r²SCAN gives AcLuO3 [Pnma] a mass density of 9.75 g/cc, a decomposition energy (negative if stable) of -40 meV/atom and a cohesive energy (E_coh) of 7.05 eV atom⁻¹.

GGA-PBE predicts that BiTe2 [P4/nmm] has a mass density of 8.02 g/cc, a decomposition energy (negative if stable) of 145 meV/atom, a cohesive energy (E_coh) of 2.51 eV atom⁻¹ and a density of states at the Fermi level of 0.60 per eV per atom.

GGA-PBE predicts that ZnZr3 [Pm-3m] has a mass density of 6.83 g/cc, a decomposition energy (negative if stable) of 7 meV/atom, a cohesive energy (E_coh) of 5.06 eV atom⁻¹ and a density of states at the Fermi level of 0.80 per eV per atom.

GGA-PBEsol gives cubic antiperovskite Ni3MgC a mass density of 6.57 g/cc and a density of states at the Fermi level of 1.07 per eV per atom.

r²SCAN+U gives FeCuSr2O5 [P4/mmm] a mass density of 5.52 g/cc.

r²SCAN predicts that CuHfGe2 [P4/nmm] has a mass density of 9.97 g/cc, a decomposition energy (negative if stable) of -3 meV/atom, a cohesive energy (E_coh) of 4.92 eV atom⁻¹ and a density of states at the Fermi level of 0.36 per eV per atom.

r²SCAN predicts that ZnMg8Ce [Cm] has a mass density of 2.95 g/cc, a decomposition energy (negative if stable) of 75 meV/atom, a cohesive energy (E_coh) of 1.93 eV atom⁻¹ and a density of states at the Fermi level of 0.56 per eV per atom.

r²SCAN gives Ni2Ta5Ge3 [P21/m] a mass density of 13.33 g/cc, a decomposition energy (negative if stable) of 62 meV/atom, a cohesive energy (E_coh) of 6.43 eV atom⁻¹ and a density of states at the Fermi level of 0.51 per eV per atom.

r²SCAN predicts that NaMnSe2 [Pm] has a mass density of 3.90 g/cc, a decomposition energy (negative if stable) of 170 meV/atom and a cohesive energy (E_coh) of 3.18 eV atom⁻¹.

GGA-PBE gives PtCaB [P213] a mass density of 7.94 g/cc, a decomposition energy (negative if stable) of 103 meV/atom, a cohesive energy (E_coh) of 5.17 eV atom⁻¹ and a density of states at the Fermi level of 0.69 per eV per atom.

r²SCAN gives AuGa2 [Fm-3m] a mass density of 9.85 g/cc, a decomposition energy (negative if stable) of -79 meV/atom, a cohesive energy (E_coh) of 3.26 eV atom⁻¹ and a density of states at the Fermi level of 0.28 per eV per atom.

r²SCAN+U predicts that LiMnVF6 [P42nm] has a mass density of 3.59 g/cc. As measured, LiMnVF6 (trigonal, LiMnGaF6 type, P321) has a density of 3.705 g/cm³ (X-ray density).